Relaxed structures from a DFT study of these cases:
- a regular As-As bond with added H and F near the interface of Al2O3 on As-terminated In0.5Ga0.5As(001)
- a regular As-As bond near the interface of Al2O3 on As-terminated In0.5Ga0.5As(001)

They can include metastable forms and reference structures, such as a clean host or a free molecule. Learned potentials proposed many of the starting structures, and made any amorphous part.

A periodic cell (Al58As56FGa24H5In24O81), relaxed in r2SCAN:
249
Lattice="11.849 0 0 0 11.7451 0 -0.5169 -0.4714 31.2563" pbc="T T T"
As 0.906 0.719 0.208
As 4.15 4.729 0.212
As 7.98 2.096 0.259
As 8.11 7.732 0.263
As 10.642 4.837 0.408
H 5.257 5.75 0.419
As 0.668 6.499 0.506
As 3.454 9.336 0.619
As 9.59 9.695 0.646
In 11.801 2.75 1.545
In 5.78 8.721 1.542
Ga 2.634 11.458 1.577
Ga 8.52 0.011 1.736
In 5.718 2.94 1.665
Ga 2.62 5.722 1.9
Ga 8.995 5.937 1.859
In 11.681 8.608 1.877
As 4.089 1.307 2.975
As 10.079 1.391 3.095
As 7.374 4.418 3.095
As 4.175 7.2 3.174
As 7.237 10.182 3.189
As 1.411 4.113 3.278
As 1.382 10.136 3.282
As 10.124 7.289 3.505
Ga 8.676 2.836 4.547
In 5.632 -0.07 4.606
Ga 2.84 2.723 4.644
Ga 2.788 8.65 4.649
In 11.575 11.621 4.643
In 11.707 5.641 4.749
In 5.703 5.719 4.668
Ga 8.634 8.759 4.738
As 7.297 1.375 6.039
As 1.406 1.3 6.09
As 4.151 4.208 6.13
As 10 4.237 6.125
As 1.431 7.198 6.129
As 7.269 7.236 6.127
As 4.091 10.177 6.106
As 10.017 10.19 6.169
Ga 8.637 -0.077 7.548
In 11.653 2.779 7.546
Ga 2.774 5.716 7.546
In 5.746 2.783 7.609
Ga 8.651 5.759 7.562
In 5.683 8.716 7.576
In 11.639 8.664 7.576
Ga 2.73 11.604 7.596
As 10.028 1.339 9.004
As 1.379 4.29 8.994
As 4.106 7.197 9.001
As 10.008 7.218 9.041
As 7.28 10.199 9.013
As 4.11 1.333 9.06
As 7.304 4.304 9.057
As 1.369 10.141 9.061
In 5.715 -0.12 10.541
In 11.592 -0.13 10.499
Ga 8.7 2.819 10.458
Ga 2.746 2.858 10.464
In 11.596 5.703 10.476
In 5.676 5.773 10.511
Ga 2.743 8.631 10.471
Ga 8.618 8.72 10.472
As 1.33 1.432 11.88
As 7.335 1.407 11.949
As 1.349 7.168 11.917
As 4.137 10.069 11.922
As 10.037 4.22 11.977
As 4.085 4.31 11.992
As 7.267 7.246 11.963
As 9.958 10.18 11.955
Ga 2.732 -0.102 13.168
Ga 8.616 5.705 13.341
In 11.538 8.609 13.312
In 5.786 2.904 13.427
Ga 8.664 -0.031 13.454
In -0.204 2.81 13.522
Ga 2.667 5.744 13.455
In 5.712 8.68 13.534
As 1.221 10.299 14.522
As 4.144 1.283 14.601
As 9.993 7.085 14.784
As 3.96 7.24 14.931
As 7.361 10.244 14.918
As 7.289 4.413 14.986
As 10.055 1.383 15.06
As 1.364 4.262 15.055
Ga 2.627 9.042 16.023
Ga 2.867 2.594 16.205
Ga 8.843 8.7 16.234
In 5.545 -0.132 16.297
In -0.236 11.437 16.393
Ga 8.645 2.928 16.453
In 5.484 5.732 16.477
In 11.518 5.756 16.465
H 5.901 8.86 17.19
As 0.715 7.998 17.359
As 6.875 7.741 17.484
As 1.964 0.644 17.608
As 4.566 3.551 17.639
H 8.383 0.309 17.685
As 3.587 10.534 17.7
As 7.282 1.354 17.754
As 10.62 9.46 17.843
As 10.021 4.461 18.232
H 1.169 7.808 18.792
Al 3.084 3.92 19.414
O 9.592 -0.274 19.747
O 1.468 4.619 19.742
O 6.927 5.806 19.808
O 0.038 1.907 19.875
Al -0.105 3.704 19.853
Al 6.97 7.788 19.942
Al 1.628 1 20.018
Al 8.679 5.654 19.976
O 6.944 9.57 20.095
Al 7.454 1.671 20.213
F 4.313 9.243 20.152
O 4.485 0.254 20.334
O 2.817 2.396 20.431
O 8.818 7.433 20.395
Al 10.423 1.019 20.473
O 9.134 2.296 20.512
Al 8.296 10.64 20.51
O 3.887 5.104 20.557
Al 5.494 10.624 20.644
O 6.068 2.705 20.741
Al 4.486 1.844 20.844
Al 5.545 5.68 20.902
O 7.094 0.109 20.955
Al 2.187 5.793 21.041
O 1.162 -0.161 21.211
O 5.634 7.414 21.199
O 2.679 7.456 21.398
O 11.209 3.791 21.584
O 8.811 4.923 21.609
O 0.418 6.352 21.577
Al 9.872 8.214 21.656
Al 4.216 8.392 21.834
O -0.277 8.864 21.815
O 9.13 9.833 21.868
Al 9.367 3.272 22.015
O 4.913 10.048 22.238
O 10.551 0.744 22.257
Al 1.139 7.831 22.344
Al 0.68 10.38 22.332
O 6.3 5.048 22.417
O 4.37 2.624 22.524
Al 6.187 3.261 22.489
O 2.012 4.732 22.512
Al 0.204 4.969 22.618
O 7.825 2.522 22.664
Al 7.96 5.858 22.915
Al 2.755 3.241 22.954
O 9.306 7.141 22.99
O 1.974 9.399 22.989
Al 9.75 10.793 23.215
Al 11.448 1.826 23.346
O 1.293 2.38 23.381
O 10.14 2.986 23.681
O 4.137 7.741 23.654
Al 4.896 10.99 23.693
O 5.952 0.776 23.799
O 11.436 10.704 23.792
Al 7.551 1.453 24.038
O 8.552 0.004 24.058
O 1.27 7.302 24.051
O 3.603 0.514 24.199
O 7.11 7.007 24.238
O 6.116 3.17 24.335
O -0.369 5.16 24.315
O 8.351 4.831 24.387
Al 4.691 1.931 24.513
Al 2.657 8.569 24.508
O 9.099 9.408 24.54
O 6.225 10.051 24.502
Al 8.82 7.686 24.626
O 3.267 3.292 24.708
Al 5.398 7.203 24.743
Al 9.992 4.283 24.907
O 3.823 9.956 24.91
O -0.048 1.357 25.038
Al 6.696 4.663 25.097
Al 7.813 10.448 25.069
Al 1.515 2.32 25.295
O 5.121 5.498 25.276
Al 0.831 6.133 25.294
Al -0.129 -0.344 25.392
Al 3.064 -0.326 25.719
O 7.951 1.663 25.824
Al 3.643 4.627 25.862
O 2.462 5.858 25.944
O 1.379 10.721 25.926
O 9.581 6.949 25.973
Al 5.382 9.835 26.069
O 4.987 1.968 26.322
O 0.972 3.606 26.304
O 5.375 8.069 26.316
O 2.258 8.403 26.28
O 2.49 1.263 26.351
O 10.329 -0.014 26.498
O 9.899 3.447 26.459
Al 9.593 1.648 26.603
O 6.849 4.108 26.748
O 7.196 10.237 26.698
Al 6.613 2.342 26.774
O 0.312 6.708 26.894
O 4.474 11.111 26.931
Al 10.6 7.533 27.255
O 11.174 9.229 27.269
Al 1.169 9.517 27.311
O 3.537 3.844 27.489
Al 2.17 6.962 27.458
Al 3.541 2.023 27.584
Al 1.133 3.631 28.026
Al 5.246 7.595 28.042
Al 10.669 10.799 28.019
O 3.87 6.504 28.229
Al 9.732 3.693 28.307
Al 6.794 4.842 28.35
O 9.436 1.912 28.376
O 6.957 2.022 28.439
O 6.636 6.576 28.434
O 8.479 8.447 28.426
Al 7.75 9.998 28.356
O 0.516 11.102 28.374
O 1.82 8.43 28.635
O 1.901 2.118 28.674
O -0.465 4.08 28.728
O 1.706 5.291 28.714
Al 4.805 11.224 28.693
O 8.5 4.892 28.771
O 10.38 6.73 28.846
O 4.75 9.132 28.788
O 9.11 11.104 28.786
O 4.506 1.335 28.946
Al 3.65 4.888 28.996
Al 8.483 6.831 29.119
O 6.596 11.164 29.086
Al 8.061 0.809 29.229
O 5.468 4.097 29.231
O 3.027 11.031 29.216
Al 1.587 0.434 29.362
Al -0.051 5.717 29.363
Al 3.098 9.259 29.57
Al 5.73 2.36 29.714
H 9.514 9.414 30.478

A periodic cell (Al58As56FGa24H5In24O81), relaxed in r2SCAN:
249
Lattice="11.849 0 0 0 11.7451 0 -0.5169 -0.4714 31.2563" pbc="T T T"
As 0.931 0.733 0.234
As 7.965 2.086 0.222
As 4.162 4.723 0.209
As 8.131 7.747 0.26
As 10.677 4.857 0.4
H 5.27 5.749 0.39
As 0.701 6.521 0.49
As 9.623 9.706 0.629
As 3.491 9.368 0.653
In -0.022 2.773 1.555
In 5.819 8.733 1.554
Ga 2.671 11.486 1.604
Ga 8.551 0.018 1.731
In 5.751 2.951 1.67
Ga 2.65 5.734 1.901
Ga 9.03 5.95 1.856
In 11.72 8.627 1.872
As 4.136 1.318 2.995
As 10.11 1.4 3.095
As 7.417 4.424 3.096
As 4.217 7.204 3.178
As 7.286 10.187 3.199
As 1.449 4.125 3.286
As 1.419 10.145 3.295
As 10.17 7.297 3.499
In 5.686 -0.065 4.623
Ga 8.72 2.843 4.561
Ga 2.885 2.734 4.657
In 5.753 5.727 4.675
Ga 2.836 8.656 4.66
Ga 8.689 8.762 4.748
In 11.616 11.635 4.651
In 11.752 5.656 4.761
As 1.461 1.302 6.101
As 7.354 1.375 6.058
As 4.209 4.21 6.139
As 10.057 4.238 6.139
As 1.488 7.199 6.146
As 7.333 7.232 6.137
As 4.152 10.173 6.123
As 10.076 10.189 6.18
Ga 8.704 -0.08 7.567
In 5.804 2.786 7.627
In 11.718 2.785 7.564
Ga 2.838 5.715 7.564
Ga 8.715 5.759 7.586
In 5.756 8.713 7.592
In 11.703 8.669 7.596
Ga 2.791 11.605 7.613
As 10.104 1.332 9.02
As 1.452 4.282 9.018
As 4.19 7.182 9.016
As 7.362 10.186 9.033
As 4.178 1.328 9.08
As 7.371 4.299 9.079
As 10.085 7.212 9.066
As 1.441 10.136 9.085
In 11.666 -0.131 10.529
Ga 2.817 2.847 10.5
Ga 8.777 2.812 10.474
In -0.166 5.705 10.509
In 5.744 5.753 10.549
Ga 2.838 8.625 10.482
Ga 8.702 8.711 10.507
In 5.794 -0.13 10.551
As 1.415 1.412 11.925
As 1.48 7.145 11.934
As 4.227 10.061 11.941
As 7.417 1.389 11.957
As 10.122 4.206 11.99
As 4.164 4.281 12.044
As 7.343 7.231 11.988
As 10.049 10.169 11.998
Ga 2.833 -0.119 13.212
In -0.149 8.618 13.311
Ga 8.699 5.685 13.36
Ga 8.742 -0.029 13.483
In 5.866 2.853 13.463
Ga 2.766 5.726 13.528
In -0.121 2.807 13.554
In 5.789 8.663 13.56
As 1.379 10.266 14.595
As 4.242 1.232 14.684
As 10.151 7.069 14.723
As 7.422 10.241 14.937
As 7.364 4.373 14.988
As 4.064 7.239 15.008
As 10.14 1.369 15.087
As 1.444 4.236 15.118
Ga 9.038 8.751 16.099
Ga 2.713 8.983 16.165
Ga 2.966 2.565 16.274
In 5.6 -0.217 16.403
In -0.112 11.441 16.402
Ga 8.729 2.919 16.478
In 11.537 5.712 16.505
In 5.635 5.764 16.525
As 7.397 7.534 17.426
As 0.76 7.955 17.408
H 8.422 0.299 17.712
As 2.07 0.611 17.702
As 4.605 3.595 17.735
As 7.322 1.343 17.767
H 8.413 6.471 17.817
As 10.706 9.483 17.813
As 3.673 10.454 17.886
As 9.98 4.419 18.228
F 4.735 7.824 18.776
H 1.18 7.794 18.854
Al 3.026 4.003 19.421
Al 6.232 7.918 19.601
O 9.558 11.427 19.731
Al -0.16 3.698 19.838
O 1.395 4.663 19.75
O 0.013 1.891 19.913
Al 8.605 5.863 19.923
O 6.805 6.125 19.933
O 6.748 9.605 20.033
Al 1.616 1.031 20.075
Al 7.463 1.672 20.218
O 4.53 0.371 20.339
O 9.318 7.392 20.262
Al 8.284 10.519 20.45
Al 10.388 0.979 20.464
O 9.135 2.271 20.516
O 2.76 2.475 20.484
O 3.801 5.163 20.603
O 6.1 2.744 20.725
Al 5.617 10.861 20.736
Al 4.477 1.986 20.769
O 7.156 0.084 20.996
Al 5.413 5.837 21.003
Al 2.092 5.84 21.053
O 1.237 -0.135 21.291
O 5.318 7.573 21.263
O 2.569 7.51 21.439
O 8.672 4.94 21.523
O 11.136 3.841 21.553
O 0.344 6.39 21.645
Al 9.954 8.172 21.637
O 9.106 9.774 21.838
O -0.255 8.928 21.874
Al 9.317 3.33 21.963
Al 4.001 8.386 22.108
O 4.688 10.084 22.077
O 10.546 0.674 22.24
O 6.215 5.117 22.445
Al 1.065 7.842 22.431
Al 0.708 10.406 22.386
O 4.359 2.684 22.487
Al 6.169 3.317 22.463
O 1.949 4.766 22.52
O 7.791 2.543 22.639
Al 0.141 4.967 22.625
Al 2.709 3.254 22.875
Al 7.924 5.879 22.878
O 9.264 7.136 22.979
O 2.008 9.389 23.039
Al 9.738 10.774 23.167
Al 11.41 1.806 23.316
O 1.242 2.406 23.329
O 10.107 2.978 23.629
Al 4.784 10.996 23.631
O 5.889 0.763 23.736
O 4.041 7.718 23.794
O 11.419 10.697 23.816
O 8.495 -0.014 23.978
Al 7.5 1.443 23.985
O 1.178 7.35 24.148
O 3.537 0.53 24.165
O 6.086 3.168 24.31
O 8.318 4.828 24.344
O 11.432 5.152 24.323
O 7.069 7.004 24.264
O 6.136 10.025 24.393
Al 4.645 1.95 24.463
O 9.056 9.402 24.511
Al 8.796 7.678 24.615
Al 2.567 8.576 24.624
O 3.216 3.304 24.661
Al 5.372 7.185 24.808
Al 9.945 4.259 24.872
O 3.768 9.976 24.895
O -0.057 1.366 25.009
Al 7.737 10.429 24.962
Al 6.669 4.665 25.072
Al 1.489 2.353 25.247
O 5.086 5.484 25.294
Al 0.776 6.095 25.341
Al -0.149 -0.328 25.398
Al 3.019 -0.301 25.712
O 7.904 1.645 25.778
Al 3.586 4.626 25.844
O 1.351 10.719 25.944
O 2.434 5.887 25.955
O 9.564 6.956 25.965
Al 5.336 9.854 26.019
O 2.445 1.289 26.322
O 4.94 1.976 26.279
O 0.954 3.649 26.266
O 5.34 8.096 26.337
O 9.856 3.432 26.426
O 2.243 8.428 26.376
O 10.305 0.005 26.484
Al 9.532 1.642 26.583
O 7.135 10.254 26.604
Al 6.571 2.339 26.733
O 6.836 4.103 26.721
O 0.275 6.701 26.937
O 4.432 11.12 26.905
Al 10.559 7.547 27.261
O 11.143 9.239 27.283
Al 1.134 9.543 27.376
O 3.497 3.847 27.473
Al 2.127 6.96 27.51
Al 3.503 2.029 27.561
Al 1.103 3.645 27.999
Al 10.626 10.812 28.003
Al 5.206 7.61 28.063
Al 9.692 3.693 28.278
Al 6.764 4.841 28.324
O 3.835 6.513 28.254
Al 7.703 10.004 28.27
O 9.387 1.914 28.354
O 6.907 2.01 28.398
O 6.593 6.575 28.434
O 8.423 8.448 28.365
O 0.467 11.121 28.385
O 1.857 2.126 28.649
O 11.345 4.094 28.684
O 1.678 5.289 28.711
O 1.758 8.429 28.703
O 9.056 11.102 28.738
Al 4.757 11.211 28.669
O 8.467 4.894 28.751
O 4.703 9.148 28.8
O 4.462 1.33 28.923
O 10.329 6.747 28.854
Al 3.627 4.882 28.991
O 6.554 11.156 29.024
Al 8.439 6.845 29.105
Al 8.006 0.799 29.195
O 5.437 4.088 29.198
O 2.974 11.028 29.19
Al -0.097 5.724 29.349
Al 1.553 0.451 29.364
Al 3.058 9.266 29.6
Al 5.694 2.351 29.686
H 9.536 9.421 30.456

A periodic cell (Al58As56FGa24H5In24O81), relaxed in r2SCAN:
249
Lattice="11.849 0 0 0 11.7451 0 -0.5169 -0.4714 31.2563" pbc="T T T"
As 0.905 0.732 0.205
As 7.98 2.08 0.245
As 4.156 4.722 0.218
As 8.102 7.74 0.244
As 10.636 4.84 0.394
H 5.264 5.742 0.428
As 0.663 6.501 0.49
As 9.583 9.697 0.633
As 3.452 9.359 0.658
In 11.788 2.757 1.543
In 5.778 8.723 1.552
Ga 2.625 11.48 1.593
Ga 8.515 0.007 1.733
In 5.717 2.935 1.665
Ga 8.987 5.943 1.842
Ga 2.61 5.725 1.891
In 11.676 8.611 1.863
As 4.079 1.318 2.981
As 10.066 1.396 3.09
As 7.367 4.423 3.084
As 4.161 7.2 3.171
As 7.229 10.189 3.189
As 1.396 4.122 3.271
As 1.361 10.144 3.278
As 10.111 7.296 3.49
Ga 8.661 2.842 4.542
In 5.615 -0.07 4.608
Ga 2.821 2.734 4.643
Ga 2.768 8.655 4.642
In 11.554 11.625 4.641
In 11.687 5.647 4.742
In 5.688 5.715 4.658
Ga 8.621 8.761 4.731
As 7.275 1.385 6.032
As 1.382 1.31 6.081
As 4.129 4.219 6.124
As 9.979 4.246 6.12
As 1.405 7.208 6.121
As 7.247 7.241 6.112
As 4.064 10.182 6.102
As 9.992 10.197 6.163
Ga 8.611 -0.07 7.541
In 11.628 2.785 7.541
Ga 2.748 5.727 7.537
In 5.72 2.789 7.603
Ga 8.623 5.769 7.555
In 5.657 8.716 7.564
In 11.612 8.673 7.571
Ga 2.698 11.616 7.59
As 4.074 1.349 9.049
As 9.999 1.348 8.996
As 1.35 4.303 8.983
As 7.269 4.319 9.047
As 4.076 7.206 8.994
As 9.974 7.232 9.033
As 7.248 10.206 8.997
As 1.33 10.158 9.055
Ga 8.666 2.832 10.441
In 5.676 -0.114 10.517
In 11.549 -0.12 10.507
Ga 2.711 2.874 10.461
In 11.564 5.717 10.463
In 5.635 5.774 10.511
Ga 2.709 8.648 10.453
Ga 8.577 8.731 10.466
As 1.297 1.447 11.875
As 7.286 1.421 11.916
As 1.319 7.185 11.896
As 4.095 10.088 11.903
As 10.001 4.234 11.954
As 4.045 4.319 12.002
As 7.219 7.258 11.955
As 9.901 10.193 11.958
Ga 2.7 -0.085 13.165
Ga 8.572 5.709 13.32
In 11.505 8.619 13.29
Ga 8.592 -0.002 13.441
In 5.741 2.888 13.425
In 11.609 2.834 13.507
Ga 2.62 5.769 13.453
In 5.656 8.696 13.516
As 1.172 10.325 14.498
As 4.105 1.281 14.629
As 9.95 7.097 14.745
As 3.893 7.291 14.932
As 7.254 10.289 14.907
As 9.988 1.416 15.017
As 1.306 4.304 15.048
As 7.25 4.402 14.96
Ga 2.529 9.071 16.043
Ga 8.808 8.786 16.117
Ga 2.816 2.644 16.186
In 11.532 11.474 16.336
In 5.449 -0.14 16.383
In 5.44 5.755 16.403
Ga 8.62 2.941 16.466
In 11.415 5.752 16.476
As 0.612 8.011 17.339
As 7.049 7.589 17.439
As 1.846 0.728 17.568
As 4.541 3.589 17.616
H 8.368 0.28 17.672
As 3.409 10.593 17.749
As 7.272 1.33 17.762
H 8.06 6.518 17.811
As 10.536 9.509 17.767
As 9.957 4.423 18.237
H 1.04 7.861 18.784
Al 3.085 3.926 19.418
F 4.997 9.297 19.531
O 9.706 -0.285 19.757
Al -0.13 3.715 19.847
O 1.458 4.615 19.764
Al 6.347 8.011 19.79
O 0.063 1.924 19.94
Al 1.637 1.012 20.008
Al 8.706 5.859 19.98
O 6.918 6.181 20.028
Al 7.496 1.637 20.212
O 4.659 0.246 20.318
O 9.499 7.352 20.266
O 7.173 9.45 20.33
O 2.864 2.371 20.396
Al 10.462 1.025 20.515
O 9.162 2.274 20.536
O 3.873 5.098 20.584
Al 5.707 10.644 20.645
Al 8.488 10.561 20.561
O 6.116 2.69 20.742
Al 4.53 1.833 20.82
O 7.232 0.046 20.952
Al 5.48 5.777 21.01
Al 2.159 5.78 21.056
O 1.297 -0.159 21.237
O 5.271 7.499 21.214
O 2.627 7.452 21.419
O 11.18 3.827 21.575
O 8.733 4.933 21.567
O 0.411 6.348 21.662
Al 10.077 8.158 21.652
O -0.12 8.897 21.868
O 9.337 9.797 21.906
Al 9.359 3.318 21.995
Al 4.013 8.388 22.115
O 4.803 10.025 22.115
O 10.615 0.717 22.291
Al 1.155 7.797 22.426
Al 0.83 10.378 22.361
O 4.386 2.612 22.508
Al 6.205 3.275 22.475
O 2.015 4.724 22.533
O 6.261 5.077 22.462
Al 0.199 4.939 22.648
O 7.841 2.533 22.669
Al 7.973 5.881 22.904
Al 2.777 3.235 22.954
O 9.342 7.132 22.985
O 2.151 9.351 22.999
Al 9.871 10.787 23.238
Al 11.46 1.835 23.371
O 1.306 2.387 23.388
Al 4.888 10.964 23.629
O 10.154 3.005 23.671
O 5.971 0.74 23.762
O 4.109 7.683 23.797
O -0.284 10.706 23.821
O 8.589 -0.023 24.01
Al 7.577 1.42 24.005
O 3.617 0.494 24.18
O 7.138 7.043 24.231
O 1.254 7.352 24.155
O 6.12 3.147 24.323
O -0.346 5.149 24.347
O 8.352 4.835 24.38
O 6.233 10.008 24.421
Al 4.715 1.91 24.492
Al 8.873 7.682 24.614
Al 2.659 8.555 24.632
O 9.167 9.403 24.569
O 3.292 3.29 24.706
Al 5.452 7.185 24.81
Al 9.992 4.292 24.912
O 3.856 9.948 24.91
Al 7.829 10.42 24.994
O -0.026 1.378 25.067
Al 6.715 4.618 25.096
Al 1.543 2.338 25.298
O 5.164 5.484 25.314
Al 0.843 6.101 25.35
Al -0.061 -0.33 25.422
Al 3.104 -0.328 25.726
O 7.977 1.637 25.795
Al 3.664 4.623 25.872
O 2.495 5.869 25.967
O 9.633 6.921 25.955
Al 5.42 9.843 26.035
O 1.433 10.7 25.957
O 2.514 1.263 26.339
O 5.009 1.937 26.305
O 1.014 3.633 26.307
O 5.416 8.085 26.351
O 2.311 8.407 26.382
O 10.369 -0.022 26.494
O 9.913 3.438 26.454
Al 9.617 1.636 26.59
O 7.209 10.259 26.631
O 6.877 4.067 26.745
Al 6.638 2.302 26.759
O 4.502 11.093 26.928
O 0.335 6.69 26.95
Al 10.61 7.531 27.261
O 11.204 9.219 27.288
Al 1.196 9.52 27.378
O 3.573 3.833 27.493
Al 2.19 6.943 27.522
Al 3.567 2.012 27.58
Al 1.155 3.631 28.035
Al 10.687 10.791 28.014
Al 5.262 7.597 28.073
Al 9.748 3.68 28.304
Al 6.812 4.818 28.341
O 3.895 6.495 28.262
Al 7.765 9.991 28.294
O 9.455 1.897 28.366
O 6.973 1.988 28.425
O 6.646 6.553 28.433
O 8.477 8.43 28.363
O 0.531 11.101 28.383
O 1.92 2.112 28.666
O -0.449 4.082 28.717
O 1.734 5.281 28.724
O 1.814 8.41 28.706
Al 4.817 11.192 28.692
O 8.515 4.88 28.759
O 10.373 6.732 28.849
O 4.753 9.126 28.827
O 9.121 11.086 28.76
O 4.521 1.312 28.941
Al 3.686 4.868 29.01
Al 8.482 6.827 29.103
O 6.614 11.135 29.053
Al 8.076 0.785 29.221
O 5.493 4.072 29.235
O 3.03 11.017 29.209
Al -0.044 5.727 29.343
Al 1.603 0.435 29.371
Al 3.103 9.253 29.613
Al 5.752 2.331 29.706
H 9.497 9.428 30.464
